Calculated properties

We ran GGA-PBEsol on a (001)-oriented slab of TaSi2 (tantalum silicide) (about 8 Å thick) and found that its N(E) within ~0.2 eV of E_F is 0.389 states/eV per atom.